{"compound": "B8Re2V5", "space_group": "Immm, #71", "method": "PBE", "G-modulus [GPa]": 223, "modulus of elasticity in tension [GPa]": 537}
{"compound": "corundum-type lutetium sulfide", "method": "PBE", "G-modulus [GPa]": 31.2, "modulus of elasticity in tension [GPa]": 82}
{"compound": "BaBiSnTe5Tl", "space_group": "Cmc21, #36", "method": "r2SCAN+rVV10", "G-modulus [GPa]": 12, "modulus of elasticity in tension [GPa]": 32}
{"compound": "CuCoF6", "space_group": "R-3", "method": "r²SCAN", "G-modulus [GPa]": 53, "modulus of elasticity in tension [GPa]": 123}